We ran PBE on Ni$_3$Ir (Pm$\bar{3}$m, #221) and found that its density is 12.95 g/cm^3, its average distance from each atom to its closest neighbor is 2.556 Å, its lattice parameter a is 3.615 Å, its average distance between Ir and its 12 nearest neighbours is 2.556 Å and its average distance between Ni and its 12 nearest neighbours is 2.556 Å.